DFT results

## HfNb2Mo8 (space group C2/m, No. 12), (001) slab, 20.6 Å thin film
OFR2 results
remark: doubtful: it includes the strain energy of another functional's geometry
surface energy per unit area: 3.20 J/m²

## Ga2Ge2O7 (space group C2/m, No. 12), (010) slab, 8.5 Å thin film
DFT (r2SCAN) results
surface energy per unit area: 0.94 J/m²

## ZrCu2Sn (space group P63/mmc, No. 194), (10-10) slab, 11.1 Å thin film
hybrid DFT (HSE06) results
remark: doubtful: it includes the strain energy of another functional's geometry
surface energy per unit area: 1.83 J/m²

## Rb2KCoH6 (space group Fm-3m, No. 225), (110) slab, 5.9 Å thin film
hybrid DFT (HSE06) results
surface energy per unit area: 0.36 J/m²

## GaAl2AsSb2 (space group Cm, No. 8), (010) slab, 8.5 Å thin film
PET-OMat-S (machine-learned potential) results
surface energy per unit area: 0.54 J/m²

## ReGa3 (space group P42/mnm, No. 136), (100) slab, 12.9 Å thin film
BEEF-vdW results
remark: doubtful: it includes the strain energy of another functional's geometry
surface energy per unit area: 1.54 J/m²

## Ti2RuNi2Al5 (space group P4/mmm), (101) surface, 11.4 Å film
HISS results
remark: doubtful: it includes the strain energy of another functional's geometry
surface energy per unit area: 2.51 J/m²

## Sc2V2O7 (space group C2/m, No. 12), (010) slab, 8.9 Å thin film
r2SCAN+D3(BJ) results
surface energy per unit area: 1.58 J/m²

## SrPtPdO6 (space group P312, No. 149), (11-20) slab, 5.2 Å thin film
DFT (PBEsol) results
surface energy per unit area: 1.19 J/m²

## La2PdZn (space group P21/m), (100) surface, 11.1 Å film
DFT (PBEsol) results
surface energy per unit area: 0.72 J/m²

## FePt8 (space group I4/mmm, No. 139), (110) slab, 11.7 Å thin film
MACE-MPA-0 (machine-learned potential) results
surface energy per unit area: 1.88 J/m²

## TiVInC (space group P63mc, No. 186), (11-20) slab, 4.6 Å thin film
DFT (PBEsol) results
surface energy per unit area: 2.33 J/m²

## AgInGeO4 (space group I-4, No. 82), (100) slab, 5.4 Å thin film
DFT (LDA) results
remark: doubtful: it includes the strain energy of another functional's geometry
surface energy per unit area: 0.90 J/m²

## SrAu2SiSe4 (space group I222, No. 23), (100) slab, 16.4 Å thin film
hybrid DFT (HSE06) results
surface energy per unit area: 0.34 J/m²

## Hf6AuAs2 (space group P-62m, No. 189), (10-10) slab, 12.8 Å thin film
DFT (r2SCAN) results
surface energy per unit area: 1.74 J/m²

## Pb3Sn2SSe4 (space group I4/mmm), (100) surface, 4.2 Å film
optB88-vdW results
remark: doubtful: it includes the strain energy of another functional's geometry
surface energy per unit area: 0.31 J/m²